First-principles data

[PBE+D3(BJ)] GaInSe2 (P-3m1): average electron effective mass = 0.08 m₀
[rev-vdW-DF2] GeO3Si (R-3): calculated direct gap Eg,dir = 3.703 eV